r²SCAN+U predicts that As2CaF2O8V2 (#5) has a magnetic moment of 0.0 Bohr magnetons per atom.